Computed values

1. ReSTe (F-43m), germanium substitutional on rhenium, 1 in every 16 substituted: DFT (PBEsol) (remark: doubtful: the moment doesn't fit the electron count, so bands are partly filled on this k-mesh) calculated E_LUMO − E_HOMO 0.000 eV
2. MnCo2Al, (110) slab, approximately 10 Å thick, with Sn on the outermost Al sites: DFT (r2SCAN) work function φ 4.46 eV
3. Ba3Al5 (P63/mmc), indium substitutional on aluminum (3-fold site), 1 in every 20 substituted: r²SCAN+SOC density of states within about 0.4 eV of the Fermi energy 0.427 states/eV per atom
4. TaWMo, (100) slab, approximately 13 Å thick, with Nb on the outermost Mo sites: DFT (r2SCAN) work function φ 4.11 eV
5. HfPtGe (001) surface (Pnma), 15.3 Å thick: HISS+SOC calculated energy gap 0.00 eV
6. Hf5Rh4Zn (101) surface (P4/mmm), 12.9 Å thick: hybrid DFT (HSE06) density of states within about 0.2 eV of the Fermi energy 0.540 states/eV per atom
7. NiAlS2 (110) surface (I-42d), 3.7 Å thick: HSEsol (remark: doubtful: this k-mesh is coarse for a metal) VBM depth below vacuum 6.33 eV
8. IrPTe (P213), (001) surface, 15.1 Å film: PET-OMAD-S (machine-learned potential) surface energy per unit area 1.19 J m⁻²
9. RhTe6Cl3 (R-3c), neutral Te vacancy, 40-atom cell: DFT-LDA calculated largest eigenvalue gap in the neighborhood of the Fermi level 0.951 eV, calculated E_LUMO − E_HOMO 0.951 eV
10. Sr2Rh4NiSb3 (C222), platinum substitutional on rhodium (site 2 of 3), 1 in every 12 substituted: DFT (PBEsol) density of states within about 0.4 eV of the Fermi energy 0.800 states/eV per atom, spin polarisation near the Fermi level -8.30 %, net spin magnetisation per cell 2.217 Bohr magnetons, maximum local spin moment 0.477 Bohr magnetons
11. Sc2Ta3C4 (C2/m), neutral missing scandium atom, relative to the pure elements, supercell of 27 atoms: hybrid DFT (HSE06) (remark: doubtful: it includes the strain energy of another functional's geometry) E_f 5.40 eV
12. NaTlO2 (P63/mmc), Pb substituting for Na, 1 in 8: TM calculated largest eigenvalue gap in the neighborhood of the Fermi level 0.293 eV, calculated E_LUMO − E_HOMO 0.000 eV
13. Sb6Te3Se (Pm): PET-MAD-S 1.6 (machine-learned potential) bulk modulus K 42 GPa
14. Hf3Ir3Co3AlIn2 (Imm2): r²SCAN+rVV10 net magnetization 0.25 μ_B/atom
15. Ta2AlO6 (100) surface (P42/mnm), 9.3 Å thick: TASK VBM depth below vacuum 4.66 eV
16. Pd5Sn (C2/m), platinum substitutional on palladium (site 3 of 3), 1 in every 30 substituted: r²SCAN+SOC density of states within about 0.4 eV of the Fermi energy 0.737 states/eV per atom